Computed values

With PET-OMAD-S (machine-learned potential), we obtain for InPtPd2 (P4/mmm) a bulk modulus of 166 GPa.
With PET-MAD-S 1.6 (machine-learned potential), we obtain for SnGe₄C (P3m1) a bulk modulus of 69 GPa.
With PBE0, we obtain for Cu₂CdSiO₄ (C2/m) a bulk modulus of 150 GPa.
Calculations on BeOsSi (I4mm) with PET-OMat-S (machine-learned potential) yield a bulk modulus of 241 GPa.
With DFT-PBEsol, we obtain for AgAlSe₂O₈ (C2/m) a bulk modulus of 43 GPa.
With DFT-PBEsol, we obtain for Ba₂LuO₃Cl (P4/nmm) a bulk modulus of 73 GPa.
Calculations on SrMgAuSiGe (C2221) with DFT-HSE06 yield a bulk modulus of 67 GPa.
Calculations on SnGe3Se8 (P-4) with DFT-PBEsol yield a bulk modulus of 17 GPa.
With PET-OMat-S (machine-learned potential), we obtain for LiTaRuSi (F4̄3m) a bulk modulus of 185 GPa.
With MACE-MPA-0 (machine-learned potential), we obtain for Hf2GeSiO8 (Cmm2) a bulk modulus of 208 GPa.
With DFT-PBEsol, we obtain for ordered Mg₀.₂₅Cd₀.₅Hg₀.₂₅S (Pm) a bulk modulus of 60 GPa.
With PET-OMAD-S (machine-learned potential), we obtain for Ti4AgAl3 (Pmmm) a bulk modulus of 111 GPa.